Compound & Space group & System & Functional & Remark & Result & experiment \\
\hline
TaNb$_2$S$_6$H$_3$ & Cm, #8 & - & r²SCAN+D3(BJ) & - & volume 15.0 Å³/atom & - \\
Ag3Cu & Pm-3m & - & vdW-DF3-opt1 & - & formation energy 0.08 eV/atom & - \\
Ti$_3$Fe$_2$Ga$_3$ & P$\bar{6}$2m, #189 & - & PBEsol & - & density of states within about 0.2 eV of the Fermi level 0.740 states/eV per atom; shear modulus (Hill average) 81.80 GPa; Young's modulus (Hill average) 208.2 GPa; elastic constant C11 261.8 GPa; elastic constant C12 108.1 GPa; elastic constant C13 96.03 GPa & - \\
Ba$_3$BSbO$_3$ & P6$_3$/mmc, #194 & - & PBEsol & doubtful & hole mass (harmonic mean over directions) 0.618 m_e & - \\
HfOsCoGa & F$\bar{4}$3m, #216 & - & HSE06 & - & longitudinal speed of sound in a polycrystal 5.169 km/s; transverse speed of sound in a polycrystal 2.925 km/s; elastic Debye temperature 396.9 K & - \\
Ca$_2$PtNiGe$_2$ & P$\bar{4}$m2, #115 & - & HISS & without LO-TO splitting & highest zone-center phonon 221 cm-1 & - \\
Pd$_3$FeAg$_2$ & P4/mmm, #123 & - & r2SCAN & - & magnetic moment 0.65 μB/atom & - \\
InGaS2 & P21/m & +1.6% biaxial strain in the (010) plane & MACE-MPA-0 (machine-learned potential) & - & energy relative to the unstrained cell 1.159 meV/atom; mean in-plane stress, positive in tension 0.376 GPa & - \\
Cu2HgGeS2Se2 & Fmm2 & - & PBEsol & - & shear modulus (Hill average) 25.79 GPa; Young's modulus (Hill average) 69.11 GPa; Poisson's ratio (Hill average) 0.340; longitudinal speed of sound in a polycrystal 4.164 km/s; transverse speed of sound in a polycrystal 2.050 km/s; elastic Debye temperature 248.2 K & - \\
Ba$_2$MgIn$_3$ & Cm, #8 & (001) in-plane biaxial strain of +1.5% & HISS & - & theoretical band gap 0.00 eV & - \\
CsNaNb$_2$O$_6$ & Pm, #6 & - & r2SCAN & without LO-TO splitting & highest zone-center phonon 857 cm-1 & - \\
HfTaN & P3m1 & - & PBEsol & - & bulk modulus 243 GPa & - \\
Ba$_3$SrAu$_2$O$_4$Br$_2$ & Cm, #8 & - & optB88-vdW & - & volume 26.5 Å³/atom & - \\
rubidium iodide (RbI) & F$\bar{4}$3m, #216 & - & GLLB-SC & - & theoretical band gap 8.43 eV & RbI (rocksalt, Fm-3m): band gap 6.1 eV \\
L10 manganese aluminum & - & (110) in-plane biaxial strain of -1.6% & r²SCAN+SOC & - & magnetic moment 1.33 μB/atom & - \\
hexagonal Al$_4$SiC$_4$ & - & - & PBE0 & - & lowest optical phonon at the zone centre (negative if imaginary) 84.96 cm⁻¹ & - \\
VRh$_2$Ni & P4/mmm, #123 & keeping the TiRh$_2$Ni lattice & SevenNet-l3i5 (machine-learned potential) & - & lowest optical phonon at the zone centre (negative if imaginary) 18.10 cm⁻¹ & - \\
Sn$_3$S$_4$Se$_2$ & P3m1, #156 & - & HISS & - & theoretical band gap 1.82 eV & - \\
Hf$_4$PtRh & P4/mmm, #123 & - & LAK & - & formation energy -0.72 eV/atom & - \\
Si$_4$GeSn$_3$ & Pmm2, #25 & 1 GPa & SCAN+rVV10 & - & volume 24.7 Å³/atom & - \\
TaNiCu4 & F-43m & - & r²SCAN+rVV10 & - & density of states within about 0.2 eV of the Fermi level 0.611 states/eV per atom & - \\
MgYIr$_2$In$_2$ & P$\bar{3}$m1, #164 & - & HSE12s & - & theoretical band gap 0.00 eV & - \\
nickel diarsenide (NiAs$_2$) & C2/c, #15 & - & r2SCAN & - & elastic Debye temperature 364.8 K & - \\
Ba$_2$ZnCd & Fm$\bar{3}$m, #225 & - & r2SCAN & - & density of states within about 0.2 eV of the Fermi level 0.731 states/eV per atom; mean Fermi velocity 5.042 10⁵ m/s & - \\